Computed values

With RPBE//rev-vdW-DF2, we obtain for the reaction Ru(acac)2(CO)2* → Ru(CH3C(O)CHC(CH2)O)(acac)(CO)2* + H* on Ru(0001) precovered with 1.3 acac per nm² (1.59 nm² cell, acac: acetylacetonate) (remark: the barrier may be too high, as the path starts above the reactants' lowest state) a coverage-induced shift of the transition-state energy from its clean-surface value, both relative to the gas phase of 0.57 eV.
Calculations on the reaction MoOCl4* + B* → MoOCl3* + BCl* on Mo(110) precovered with 23.2 B per nm² (1.12 nm² cell) with optB88-vdW//rev-vdW-DF2 (remark: the same calculation in rev-vdW-DF2 missed its lab check on clean surfaces' barriers; the barrier may be too high, as the path starts above the reactants' lowest state; the clean surface was searched harder than the layer; DFT didn't follow the whole path; it binds differently on the clean surface) yield a coverage-induced shift of the transition-state energy from its clean-surface value, both relative to the gas phase of 3.44 eV.
Calculations on the reaction Rh(acac)(cod)* → Rh(CH3C(O)CHC(CH2)O)(cod)* + H* on Rh(111) precovered with 5.7 NH per nm² (1.57 nm² cell, acac: acetylacetonate, cod: 1,5-cyclooctadiene) with RPBE//rev-vdW-DF2 (remark: it binds differently on the clean surface) yield a coverage-induced shift of the transition-state energy from its clean-surface value, both relative to the gas phase of 2.63 eV.